Task: estimate the r2SCAN+rVV10 result for InGa3As4 [I-42m].
Answer: bulk modulus 71 GPa

Q: What does r2SCAN+rVV10 give for KB3S5 [P1]?
A: The bulk modulus is 30 GPa.

Q: What does r2SCAN give for spinel MgIn2O4?
A: The bulk modulus is 148 GPa.

Task: estimate the r2SCAN result for PrNi2Si2 [I4/mmm].
Answer: bulk modulus 133 GPa

Q: What does r2SCAN+rVV10 give for TlYTe4 [P4/nmm]?
A: The bulk modulus is 39 GPa.

Task: estimate the r2SCAN result for Sr2RhCd [P21/m].
Answer: bulk modulus 33 GPa

Q: What does r2SCAN give for Li2MgCdP2 [P-4m2]?
A: The bulk modulus is 58 GPa.

Q: What does r2SCAN+U give for Cu2In2O5 [Pna21]?
A: The bulk modulus is 146 GPa.

Task: estimate the r2SCAN result for Li2MgHfNb2W3O18 [P1].
Answer: bulk modulus 105 GPa

Q: What does r2SCAN give for Sc4TiO8 [Amm2]?
A: The bulk modulus is 159 GPa.

Task: estimate the r2SCAN result for AcGaN2 [P3121].
Answer: bulk modulus 136 GPa

Task: estimate the r2SCAN result for Ga2GeO5 [Pnma].
Answer: bulk modulus 146 GPa